Computed values

rutile SnO2 (P42/mnm), Cu on Sn's site, charge 0, spin 3/2, about C2v symmetry, nucleus: O with 1 Cu at 1.92 Å and 2 Sn at 2.05 Å, 1.92 Å from the atom with the most spin by DFT-HSE06 (remark: the ground state is unsure) => principal ¹⁷O hyperfine value (smallest in size) -17.9 MHz, principal ¹⁷O hyperfine value (middle in size) -18.0 MHz, principal ¹⁷O hyperfine value (largest in size) -45.9 MHz, core-polarization part of the isotropic ¹⁷O hyperfine coupling 7.39 MHz
six-coordinated surface site of GaF₃(011̄2), reaction Ga* + F* + CH3OH(g) → Ga(OCH3)* + HF(g) at a top Ga atom (originally bonded to 6 F), 2.01 nm² cell by RPBE//r2SCAN+rVV10 (remark: not checked against measurements; a state may be metastable) => reaction energy of the ligand's uptake 0.07 eV
second intermediate in the aqueous cleavage of the Si-N bond of Si(CH3)(NH2)2-NHSiH3 (a cluster model of SiCN) by HF with H3PO4, 3 further explicit waters, etchant at 1 mol/L, its parts already together, associative path; at this point: adduct by ωB97M-V/SMD//B3LYP-D4 => Si-N Wiberg bond order (bond to the leaving group) 0.64, intrinsic atomic orbital charge on the central Si 1.74 e, intrinsic atomic orbital charge on the leaving N -0.99 e, Si-F Wiberg bond order (new bond) 0.50
CH₃CH₂OH on PF₃/Rh(111) at a precoverage of 3.0 PF₃/nm², 1.01 nm² cell by rev-vdW-DF2 (remark: this method missed its lab check on clean surfaces) => adsorption energy (negative if bound) -0.87 eV, change in adsorption energy from the clean surface (positive if weaker) -0.12 eV
amorphous In-Ga-Zn oxide (In:Ga:Zn = 1:4:1), O atom (bonded to 1 In and 2 Ga; 3.43 Å from the defect) at interstitial H (charge -1; as H on metal; nearest metals In at 1.9 Å, In at 2.1 Å, Ga at 2.8 Å, In at 3.0 Å and Ga at 3.0 Å) by DFT-r2SCAN (remark: such values missed their lab check; a learned potential made the glass; usually not the lowest form at this charge) => quadrupole coupling C_Q of ¹⁷O 5.10 MHz, field-gradient asymmetry η 0.68
Ga₇AlAs₈ (F4̄3m, no. 216), Cd(Ga) center, an ordered alloy, on the 24g site with 4 As neighbours at a mean 2.46 Å by DFT-r2SCAN => Bader charge of the Cd atom (defect charge -1) 0.52 e
HfZrO₄ (Pc, no. 7), nearest-neighbor N(O)–Sc(Hf) pair, polar orthorhombic phase, Hf and Zr in alternate (001) planes, charge +3, at a 3-fold site of O, C1 symmetry, local vibrational mode: the 2nd highest of 2, an asymmetric O-N-O stretch by PBEsol at r2SCAN's lattice (remark: its lab check passed, but had no case like this) => harmonic wavenumber 927 cm-1
conversion of surface-bound BH₃ to surface-bound BH₂ and one H adatom on Mo(321) with acac preadsorbed at an areal density of 1.8 nm⁻², 1.67 nm² cell, acac: acetylacetonate by rev-vdW-DF2 (remark: this method missed its lab check on clean surfaces' barriers; the layer has a lower arrangement that the search missed; the clean surface's cell may differ in width) => energy of the transition state less that on the clean surface, both relative to the gas -0.13 eV
monoclinic HfO₂, vanadium-on-Hf substitution, charge -2, spin 3/2, about C1 symmetry, nucleus: Hf with 7 O at 2.01 to 2.27 Å, 3.11 Å from the atom with the most spin by DFT-HSE06 => net spin on the atom (in its Voronoi cell) 0.004 electrons, net d spin on the atom (in its PAW sphere) 0.003 electrons
NbAl3 (I4/mmm), D022 structure, in compression along [100], other stresses relaxed by DFT-r2SCAN (remark: past the first instability in r2SCAN) => shortest Nb-Al distance (among the unstrained crystal's neighbours, at the highest stress) 2.64 Å, longest Nb-Al distance (among the unstrained crystal's neighbours, at the highest stress) 3.01 Å, shortest Al-Al distance (among the unstrained crystal's neighbours, at the highest stress) 2.64 Å, longest Al-Al distance (among the unstrained crystal's neighbours, at the highest stress) 2.98 Å
an O vacancy with added H near the interface of orthorhombic Hf0.5Zr0.5O2(100) on amorphous SiO2, 1.8 Å into the orthorhombic Hf0.5Zr0.5O2 from interface 1 by TASK (remark: one site in one model; the passivant doesn't stay bonded at the defect; a nearby site is lower; a lower state of another sort isn't counted; includes a wider rearrangement of the stack; its depth differs with its charge; the same calculation in HSE06 missed its lab check) => transition level above valence band of orthorhombic Hf0.5Zr0.5O2 (+3/+1) 2.77 eV
amorphous oxide with a metal composition of In:Ga:Zn = 5:1:6, O atom (bonded to 3 In and 1 Zn; 2.51 Å from the defect) at an O vacancy (charge +2; the missing O was bonded to 3 In; nearest metals In at 2.1 Å, In at 2.3 Å, In at 2.4 Å, In at 3.0 Å and In at 3.2 Å) by DFT-r2SCAN (remark: not checked against measurements; a learned potential made the glass; without the cell's charged background, about 0.2 eV higher per unit of positive charge; with the core hole its sign may differ) => initial-state O 1s binding-energy shift (relative to its element's mean in the defect-free film) 0.15 eV, initial-state O 1s binding-energy shift (relative to the same atom without the defect) 0.22 eV
ZrSi2 (Cmcm), dissolved Pt, rich limits set by the pure elements or spontaneous vacancies, ignoring other compounds by optB86b-vdW on r2SCAN geometries (remark: the same calculation in r2SCAN missed its lab check; this route is in doubt) => equilibrium activation energy of diffusion by Zr vacancies, from its most stable site (Zr-rich) 11.21 eV, equilibrium activation energy of diffusion by Zr vacancies, from its most stable site (Si-rich) 6.18 eV
α-cristobalite SiO2(101) with 4.9 single silanols per nm², band of the rock of CH3 bonded to N (mixed with the antisymmetric deformation of CH3 bonded to N; the 2nd highest in wavenumber of 4 such; one mode per cell) at the reacting site after the step O-H* + SiMe2(NMe2)2 → O-SiMe(NMe2)2* + CH4, 1.6 nm² cell by rev-vdW-DF2 (remark: not checked against measurements; the product may have lower forms) => infrared intensity (per cell, field normal to the surface) 0.4 km/mol
non-crystalline In-Ga oxide of metal composition In:Ga = 1:1, O atom (bonded to 1 In and 2 Ga; 2.24 Å from the defect) at an O vacancy (charge +2; the missing O was bonded to 3 In and 1 Ga; nearest metals In at 2.4 Å, In at 2.5 Å, Ga at 2.7 Å, In at 2.7 Å and Ga at 3.2 Å) by HSE06 on r2SCAN geometries (remark: such values missed their lab check; a learned potential made the glass; the structure isn't a minimum in HSE06) => quadrupole coupling C_Q of ¹⁷O 4.97 MHz
the reaction SiH2SiH2* → 2 SiH2* on Si/Ti-terminated Ti5Si3(0001) by harmonic transition-state theory on r2SCAN+rVV10//rev-vdW-DF2 (remark: the same calculation in rev-vdW-DF2 missed its lab check on barriers; run without spin, with rev-vdW-DF2's change with spin added; the program warned about an electronic state) => log10 of the forward rate constant in s⁻¹ (200 °C) 4.1, log10 of the forward rate constant in s⁻¹ (300 °C) 5.7, log10 of the forward rate constant in s⁻¹ (400 °C) 6.8, log10 of the backward rate constant in s⁻¹ (300 °C, per site at unit coverages) 1.1
hexagonal La₂O₃ (P3̄m1, no. 164), Mg(La) center, with the pure elements as reservoirs by DFT-HSE06 (remark: a hybrid suits this metal reservoir poorly; not checked against measurements) => formation energy with Fermi level in mid gap 3.38 eV, most stable charge with Fermi level in mid gap -1 e, formation energy with Fermi level at valence band top (charge +2) 2.82 eV, formation energy with Fermi level at valence band top (charge +1) 3.34 eV, formation energy with Fermi level at valence band top (charge -1) 5.99 eV
amorphous oxide with a metal composition of In:Ga:Zn = 1:1:4, Zn atom (bonded to 4 O at 1.91 to 2.08 Å), defect-free, quenched sample 6 by HSE06 on r2SCAN geometries (remark: such values missed their lab check; a learned potential made the glass) => quadrupole coupling C_Q of ⁶⁷Zn 22.8 MHz
zinc-blende SiGe (F-43m), Cr on Si's site, an ordered alloy, charge 0, spin 1, about Td symmetry, nucleus: Si with 4 Ge at 2.40 Å, 6.79 Å from the atom with the most spin, mean of 12 alike by PBEsol on HSE06 geometries (remark: may be spin-contaminated; the isotropic part lacks core polarization) => isotropic ²⁹Si hyperfine coupling a -0.56 MHz, axial ²⁹Si hyperfine coupling b (A∥ = a + 2b) 0.06 MHz
hydrogen interstitial (H_i) in amorphous In-Si oxide with In:Si = 5:1, 155-atom sample no. 2 by HSE06 + transition-state theory with r2SCAN prefactors (remark: a learned potential made the glass; the activation energy is too high, to judge by measurements on In-Ga-Zn oxides) => log10 of the defect's diffusivity in cm²/s (charge +1, at 100 °C) -18.5, log10 of the defect's diffusivity in cm²/s (charge +1, at 200 °C) -14.9, log10 of the defect's diffusivity in cm²/s (charge +1, at 300 °C) -12.5, log10 of the defect's diffusivity in cm²/s (charge +1, at 400 °C) -10.9
polar orthorhombic (Pca21) HfO2 with Y on 6.25% of the cation sites and compensating vacancies on 1.56% of the O sites, (001) film at -1% biaxial strain, one quasi-random Hf30Y2O63 cell, uniform polarization reversal with oxygen crossing the cation planes, through Pbcm by DFT-PBEsol (remark: the same calculation in r2SCAN+rVV10 missed its lab check; real films switch at far lower fields) => intrinsic coercive field from the path's steepest slope (forward) 19.8 MV/cm, intrinsic coercive field from the path's steepest slope (backward) 19.6 MV/cm
4H-SiC, nearest-neighbor Cᵢ–Fᵢ pair, 4H polytype, charge -3 by DFT-r2SCAN (remark: such values missed their lab check; the frozen core may make Si's shifts 10 to 20% too large) => initial-state Si 2p binding-energy shift from the perfect crystal (one atom 1.4 Å from the defect's centre) -2.12 eV, initial-state Si 2p binding-energy shift from the perfect crystal (one atom 2.1 Å from the defect's centre) -1.23 eV, initial-state Si 2p binding-energy shift from the perfect crystal (one atom 2.6 Å from the defect's centre) -1.33 eV, initial-state Si 2p binding-energy shift from the perfect crystal (one atom 2.7 Å from the defect's centre) -1.35 eV, initial-state Si 2p binding-energy shift from the perfect crystal (one atom 2.8 Å from the defect's centre) -0.71 eV, initial-state Si 2p binding-energy shift from the perfect crystal (one atom 2.9 Å from the defect's centre) -0.72 eV
cubic Y2O3 (Ia-3), Co on Y's site, in its lowest form at each charge by DD-r2SCAN (remark: the supercell may bias an open shell's anisotropy; not checked against measurements) => slope of the formation energy with tensile biaxial strain in the (001) plane (charge 0, minimum over orientations) 113 meV/%, slope of the formation energy with tensile biaxial strain in the (001) plane (charge 0, maximum over orientations) 145 meV/%, slope of the formation energy with tensile strain under uniaxial stress along [110] (charge 0, minimum over orientations) 28 meV/%, slope of the formation energy with tensile strain under uniaxial stress along [110] (charge 0, maximum over orientations) 78 meV/%
Si(100)-(2×1), with one H on each dimer atom, band of the Si-H stretch of SiH bonded to three Si (4 modes per cell) at the reacting site before the step Si-H* + Mo(NtBu)2(NMe2)2 → Si-Mo(NtBu)2(NMe2)* + HNMe2, 1.2 nm² cell by DFT-PBEsol (remark: not checked against measurements) => infrared intensity (per cell, field normal to the surface) 55 km/mol